Calculated properties

r2SCAN gives Mg3ZnGa2 (space group Cmmm) a permittivity at 633 nm (ε1) of -14 and a permittivity at 633 nm (ε2) of 14.
r2SCAN gives SrGa2Al4 (space group Cmmm) a permittivity at 633 nm (ε1) of -7.1 and a permittivity at 633 nm (ε2) of 32.
r2SCAN gives BaPt5 (space group P6/mmm) a permittivity at 633 nm (ε1) of -5.9 and a permittivity at 633 nm (ε2) of 23.
r2SCAN predicts that Pd2Zn2In (space group P4/mbm) has a permittivity at 633 nm (ε1) of -10 and a permittivity at 633 nm (ε2) of 19.
r2SCAN gives YCu2P2 (space group P-3m1) a permittivity at 633 nm (ε1) of 2.8 and a permittivity at 633 nm (ε2) of 6.7.
r2SCAN predicts that Mg3Bi (space group Pm-3m) has a permittivity at 633 nm (ε1) of -8.9 and a permittivity at 633 nm (ε2) of 22.
r2SCAN predicts that Mg6HgCd2 (space group P-62m) has a permittivity at 633 nm (ε1) of -34 and a permittivity at 633 nm (ε2) of 22.
r2SCAN gives Sc2Ru5B2Sb (space group P4/mbm) a permittivity at 633 nm (ε1) of 8.3 and a permittivity at 633 nm (ε2) of 13.